Simulation summary

Task: estimate the LC-ωPBE-D3(BJ)/SMD//B3LYP-D4 result for oxidation of Si(SiH3)2F-H at its Si-H bond by CH3C(O)OOH with added HF in aqueous solution (cluster model of Si) (3 extra waters included explicitly, relative to the preassociated etchant at 1 M, multistep oxidation path) (remark: this method missed its lab check; in ωB97M-V/SMD it lies below a neighboring minimum, so is no barrier from that side).
Answer: Gibbs energy of the first transition state relative to the separated reactants (Si-O forms and H transfer, 25 °C) 29.9 kJ/mol

Q: What does r2SCAN + one-dimensional multiphonon theory with HSE06 coupling give for a vacancy of O next to interstitial H in monoclinic HfO2 in P21/c (on the O site with 3 Hf neighbours at a mean 2.08 Å, net spin 0 μB at charge +1 and 1 μB at charge 0) (remark: one charge is never the lowest (negative U); from an extrapolated curve; other routes probably dominate; such values missed their lab check badly, and real capture can be far faster)?
A: The direct multiphonon capture cross-section at 300 K (electron capture at charge +1) is 5.8e-16 cm².

Q: What does HSE06 give for Se substituted for the threefold N of a dangling bond backed by two Ga and one Al, near the interface of Si3N4 with the polar faces of Al0.25Ga0.75N (interface 2 (Si3N4 on N-polar Al0.25Ga0.75N(000-1)), 1.1 Å into the Al0.25Ga0.75N) (remark: one site in one model)?
A: The net spin moment (charge state -2) is 0.00 μB, the length of the Se atom's shortest bond, to Ga (charge state -2) is 2.361 Å and the intrinsic atomic orbital (IAO) charge of the Se atom (charge state -2) is -0.08 e.

Task: estimate the HISS result for an Al vacancy near the interface of SiO2 on the polar faces of Al0.25Ga0.75N (0.6 Å into the Al0.25Ga0.75N from interface 1, the metal face, (0001), of Al0.25Ga0.75N against SiO2, at a site bonded to 3 N + 1 O) (remark: one site in one model; the defect moves or rebonds away from this site; includes a wider rearrangement of the stack; not converged with the cell's size; the same calculation in HSE06 missed its lab check).
Answer: transition level above valence band of Al0.25Ga0.75N (+4/+3) 0.43 eV and transition level above valence band of Al0.25Ga0.75N (+3/+2) 1.51 eV